First-principles data

r²SCAN + SOC predicts that holes in BaIn2O4 (P21/c) has a highest power factor over relaxation time (900 K) of 14 ×10¹⁰ W/(m K² s). r²SCAN + SOC gives conduction electrons in tetragonal ordered GeTe0.8Se0.2 (#139) (remark: The undoped crystal's own electrons and holes change the coefficient by 10 μV/K or more up to 10¹⁹ per cm³ at 300 K, up to 10²⁰ at 600 K and up to 10²⁰ at 900 K, and the second set's often at heavier doping and lower temperature too. Those values, of which some even have their sign reversed, hang on the gap, and on giving electrons and holes the same relaxation time. r2SCAN usually makes a gap too narrow. HSE06 gives these bands a gap of 0.25 eV) a highest power factor over relaxation time (600 K) of 120 ×10¹⁰ W/(m K² s) and a highest power factor over relaxation time (900 K) of 220 ×10¹⁰ W/(m K² s). r²SCAN + SOC gives conduction electrons in monoclinic Ga4SnS7 (#7) a highest power factor over relaxation time (300 K) of 6.3 ×10¹⁰ W/(m K² s). r²SCAN + SOC gives mobile holes (h⁺) in orthorhombic lithium aluminum selenide (LiAlSe2) (#33) a highest power factor over relaxation time (900 K) of 19 ×10¹⁰ W/(m K² s). HSE06 + SOC predicts that electrons in Zn5Se4S (P3m1) has a highest power factor over relaxation time (300 K) of 1.5 ×10¹⁰ W/(m K² s), a highest power factor over relaxation time (600 K) of 3.7 ×10¹⁰ W/(m K² s) and a highest power factor over relaxation time (900 K) of 6.3 ×10¹⁰ W/(m K² s). r²SCAN + SOC gives mobile holes (h⁺) in hexagonal Ba3(BO3)As (#194) a highest power factor over relaxation time (900 K) of 47 ×10¹⁰ W/(m K² s). HSE06 + SOC gives conduction electrons in orthorhombic MgTe2O5 (#60) a highest power factor over relaxation time (900 K) of 25 ×10¹⁰ W/(m K² s). HSE06 + SOC gives mobile holes (h⁺) in tetragonal Ba2AuInO4 (#123) a highest power factor over relaxation time (300 K) of 6.3 ×10¹⁰ W/(m K² s). r²SCAN + SOC predicts that mobile holes (h⁺) in H-type lanthanum disilicate (remark: The holes are so heavy that they may hop rather than move in bands, which the calculation assumes) has a highest power factor over relaxation time (900 K) of 3.4 ×10¹⁰ W/(m K² s). HSE06 + SOC predicts that mobile holes (h⁺) in 2H-tungsten disulfide has a highest power factor over relaxation time (300 K) of 5.5 ×10¹⁰ W/(m K² s) and a highest power factor over relaxation time (600 K) of 16 ×10¹⁰ W/(m K² s). HSE06 + SOC gives mobile holes (h⁺) in β-lithium orthotantalate a highest power factor over relaxation time (300 K) of 15 ×10¹⁰ W/(m K² s), a highest power factor over relaxation time (600 K) of 23 ×10¹⁰ W/(m K² s) and a highest power factor over relaxation time (900 K) of 25 ×10¹⁰ W/(m K² s). HSE06 + SOC gives conduction electrons in hexagonal La3AgSnS7 (#173) a highest power factor over relaxation time (300 K) of 13 ×10¹⁰ W/(m K² s), a highest power factor over relaxation time (600 K) of 25 ×10¹⁰ W/(m K² s) and a highest power factor over relaxation time (900 K) of 29 ×10¹⁰ W/(m K² s). HSE06 + SOC gives conduction electrons in hexagonal GST124 (#166) a highest power factor over relaxation time (600 K) of 88 ×10¹⁰ W/(m K² s) and a highest power factor over relaxation time (900 K) of 140 ×10¹⁰ W/(m K² s). r²SCAN + SOC gives conduction electrons in orthorhombic Sr2MgBi2 (#36) (remark: The undoped crystal's own electrons and holes change the coefficient by 10 μV/K or more up to 10¹⁸ per cm³ at 600 K and up to 10¹⁹ at 900 K, and the second set's often at heavier doping and lower temperature too. Those values hang on the gap, and on giving electrons and holes the same relaxation time. r2SCAN usually makes a gap too narrow. HSE06 gives these bands a gap of 0.47 eV) a highest power factor over relaxation time (with a coefficient of at least 100 microvolt per K, 600 K) of 11 ×10¹⁰ W/(m K² s). r²SCAN + SOC gives conduction electrons in hexagonal La3AgGeS7 (#173) a highest power factor over relaxation time (600 K) of 18 ×10¹⁰ W/(m K² s) and a highest power factor over relaxation time (900 K) of 23 ×10¹⁰ W/(m K² s). HSE06 + SOC gives mobile holes (h⁺) in orthorhombic strontium lutetium oxide (SrLu2O4) (#63) a highest power factor over relaxation time (300 K) of 11 ×10¹⁰ W/(m K² s), a highest power factor over relaxation time (600 K) of 24 ×10¹⁰ W/(m K² s) and a highest power factor over relaxation time (900 K) of 34 ×10¹⁰ W/(m K² s). HSE06 + SOC predicts that mobile holes (h⁺) in rhombohedral GaAlSbAs (#160) has a highest power factor over relaxation time (with a coefficient of at least 100 microvolt per K, 300 K) of 2.6 ×10¹⁰ W/(m K² s), a highest power factor over relaxation time (with a coefficient of at least 100 microvolt per K, 600 K) of 12 ×10¹⁰ W/(m K² s) and a highest power factor over relaxation time (with a coefficient of at least 100 microvolt per K, 900 K) of 26 ×10¹⁰ W/(m K² s). r²SCAN + SOC gives mobile holes (h⁺) in hexagonal SrBi2O6 (#193) a highest power factor over relaxation time (600 K) of 27 ×10¹⁰ W/(m K² s). HSE06 + SOC gives holes in Rb2Pd3S4 (Fmmm) a highest power factor over relaxation time (300 K) of 12 ×10¹⁰ W/(m K² s), a highest power factor over relaxation time (600 K) of 16 ×10¹⁰ W/(m K² s) and a highest power factor over relaxation time (900 K) of 15 ×10¹⁰ W/(m K² s). r²SCAN + SOC predicts that holes in Na2PtF6 (P321) (remark: The holes are so heavy that they may hop rather than move in bands, which the calculation assumes) has a highest power factor over relaxation time (300 K) of 0.14 ×10¹⁰ W/(m K² s), a highest power factor over relaxation time (600 K) of 0.075 ×10¹⁰ W/(m K² s) and a highest power factor over relaxation time (900 K) of 0.053 ×10¹⁰ W/(m K² s). HSE06 + SOC gives mobile holes (h⁺) in rhombohedral HgIn4P4S (#160) a highest power factor over relaxation time (300 K) of 6.7 ×10¹⁰ W/(m K² s), a highest power factor over relaxation time (600 K) of 24 ×10¹⁰ W/(m K² s) and a highest power factor over relaxation time (900 K) of 46 ×10¹⁰ W/(m K² s). HSE06 + SOC predicts that holes in Ca2NI (P63/mmc) has a highest power factor over relaxation time (300 K) of 7.3 ×10¹⁰ W/(m K² s) and a highest power factor over relaxation time (600 K) of 17 ×10¹⁰ W/(m K² s). HSE06 + SOC gives holes in Cu2CdO4 (I41/amd) a highest power factor over relaxation time (300 K) of 33 ×10¹⁰ W/(m K² s), a highest power factor over relaxation time (600 K) of 48 ×10¹⁰ W/(m K² s) and a highest power factor over relaxation time (900 K) of 52 ×10¹⁰ W/(m K² s). r²SCAN + SOC predicts that mobile holes (h⁺) in monoclinic Y4C7 (#14) (remark: The undoped crystal's own electrons and holes change the coefficient by 10 μV/K or more up to 10¹⁹ per cm³ at 900 K, and the second set's often at heavier doping and lower temperature too. Those values hang on the gap, and on giving electrons and holes the same relaxation time. r2SCAN usually makes a gap too narrow. HSE06 gives these bands a gap of 1.19 eV) has a highest power factor over relaxation time (with a coefficient of at least 100 microvolt per K, 300 K) of 7.0 ×10¹⁰ W/(m K² s). HSE06 + SOC predicts that mobile holes (h⁺) in monoclinic Li2SnS3 (#15) has a highest power factor over relaxation time (300 K) of 41 ×10¹⁰ W/(m K² s), a highest power factor over relaxation time (600 K) of 75 ×10¹⁰ W/(m K² s) and a highest power factor over relaxation time (900 K) of 95 ×10¹⁰ W/(m K² s). HSE06 + SOC gives mobile holes (h⁺) in trigonal La6ZnGe2S14 (#143) a highest power factor over relaxation time (600 K) of 11 ×10¹⁰ W/(m K² s) and a highest power factor over relaxation time (900 K) of 17 ×10¹⁰ W/(m K² s). r²SCAN + SOC predicts that conduction electrons in orthorhombic As2SO6 (#18) has a highest power factor over relaxation time (300 K) of 14 ×10¹⁰ W/(m K² s). HSE06 + SOC gives conduction electrons in rhombohedral LaAl(BO3)2 (#148) a highest power factor over relaxation time (300 K) of 27 ×10¹⁰ W/(m K² s) and a highest power factor over relaxation time (900 K) of 46 ×10¹⁰ W/(m K² s). r²SCAN + SOC predicts that mobile holes (h⁺) in triclinic C6H10N3O6PZn (#2) (remark: The holes are so heavy that they may hop rather than move in bands, which the calculation assumes) has a highest power factor over relaxation time (300 K) of 2.5 ×10¹⁰ W/(m K² s), a highest power factor over relaxation time (600 K) of 2.1 ×10¹⁰ W/(m K² s) and a highest power factor over relaxation time (900 K) of 1.8 ×10¹⁰ W/(m K² s). HSE06 + SOC predicts that mobile holes (h⁺) in hexagonal cadmium sulfide (CdS) (#186) has a highest power factor over relaxation time (300 K) of 8.4 ×10¹⁰ W/(m K² s) and a highest power factor over relaxation time (900 K) of 47 ×10¹⁰ W/(m K² s). r²SCAN + SOC predicts that mobile holes (h⁺) in trigonal ordered Mg0.2Zn0.8Se (#156) has a highest power factor over relaxation time (300 K) of 3.5 ×10¹⁰ W/(m K² s), a highest power factor over relaxation time (600 K) of 11 ×10¹⁰ W/(m K² s) and a highest power factor over relaxation time (900 K) of 24 ×10¹⁰ W/(m K² s). HSE06 + SOC gives mobile holes (h⁺) in orthorhombic Rb2PbO3 (#36) a highest power factor over relaxation time (300 K) of 20 ×10¹⁰ W/(m K² s), a highest power factor over relaxation time (600 K) of 21 ×10¹⁰ W/(m K² s) and a highest power factor over relaxation time (900 K) of 21 ×10¹⁰ W/(m K² s).